DFT results

With GGA-PBEsol, we obtain for rock-salt GeS (Fm-3m) a compression modulus of 73 GPa. In experiments on GeS (alpha-SnS type, Pnma), the bulk modulus is 40.7 GPa.
With MACE-MPA-0 (machine-learned potential), we obtain for HfZrTi2N4 (Cccm) a compression modulus of 256 GPa.